Calculated properties

Compound	Symmetry	Method	Bulk modulus B0 [GPa]
Gd6TeO12	R-3	HSEsol	157